I-WCu$_2$Se$_4$ by r²SCAN => density 5.99 g/cm^3, signed distance to the hull of all other phases (positive above) -33 meV per atom, cohesive energy (E$_{coh}$) 4.10 eV/atom
Al$_2$K$_2$As$_2$O$_7$ (space group P$\bar{3}$m1, #164) by r²SCAN+rVV10 => density 3.15 g/cm^3, signed distance to the hull of all other phases (positive above) -15 meV per atom, cohesive energy (E$_{coh}$) 5.08 eV/atom
MoPdPt (space group Imm2) by r²SCAN => density 14.71 g/cm^3, signed distance to the hull of all other phases (positive above) -2 meV per atom, cohesive energy (E$_{coh}$) 5.38 eV/atom, Fermi-level density of states 0.65 per eV per atom
ThTe$_3$ (space group Cmcm, #63) by rev-vdW-DF2 => density 8.06 g/cm^3, Fermi-level density of states 0.352 per eV per atom [measured: ThTe3 (monoclinic, P21/m): density 7.44 g/cm³ (X-ray)]